Within SevenNet-l3i5 (machine-learned potential), Cd3Zn2Se2S2Te (space group No. 44) is found to have a bulk modulus of 51 GPa.
ZrAgAl (space group P-6m2) was studied in GGA-PBEsol, where its density of states within about 0.2 eV of the Fermi level equals 0.708 states/eV per atom, its mean Fermi velocity equals 3.544 10⁵ m/s, its shear modulus (Hill average) equals 61.03 GPa, its Young's modulus (Hill average) equals 156.2 GPa, its elastic constant C11 equals 218.9 GPa and its elastic constant C12 equals 79.41 GPa.
Hg5S3Se2 (space group R3m) was studied in GGA-PBEsol (remark: metallic, and in good metals electrons carry most of the heat; the lattice part leaves out scattering by electrons, so may be too high), where its lowest optical phonon at the zone centre (negative if imaginary) equals 18.02 cm⁻¹, its mean lattice thermal conductivity at 300 K equals 0.752 W/(m K), its lattice thermal conductivity across the c axis at 300 K equals 0.816 W/(m K) and its mean lattice thermal conductivity at 300 K with a single isotope of each element equals 0.754 W/(m K).
CdMg5S5Se (space group No. 156) was studied in HSEsol, where its mean electron effective mass equals 0.26 electron masses.
NbNiCu2 (space group No. 99) (lattice parameters set to MoNiCu2 values) was studied in DFT-LDA, where its density of states within about 0.2 eV of the Fermi level equals 0.605 states/eV per atom and its mean Fermi velocity equals 4.430 10⁵ m/s.
KBiF4 (space group No. 123) was studied in M11-L, where its mean electron effective mass equals 0.60 electron masses.
Within GGA-PBEsol, TlAuI2 (space group No. 12) (uniaxial strain ∥ [001]: +1%) is found to have a computed band gap of 1.5 eV.
Within GGA-PBEsol, KZrO3 (space group No. 12) is found to have a shear modulus (Hill average) of 43.12 GPa, a Young's modulus (Hill average) of 113.8 GPa, a Poisson's ratio (Hill average) of 0.319, a longitudinal speed of sound in a polycrystal of 6.262 km/s and a transverse speed of sound in a polycrystal of 3.226 km/s.
Within r2SCAN meta-GGA, AgSn2 (space group Fm-3m) (+1.6% biaxial strain in the (111) plane, other dimensions held) is found to have a lowest optical phonon at the zone centre (negative if imaginary) of 72.81 cm⁻¹.
CsK3Au2Sb2 (space group No. 6) was studied in GGA-PBEsol, where its bulk modulus equals 18 GPa.
FrNaCuPo2 (space group No. 119) was studied in OFR2, where its formation energy equals -0.4 eV per atom.
TaRh (space group No. 63) was studied in PET-MAD-S 1.6 (machine-learned potential), where its elastic Debye temperature equals 258.1 K.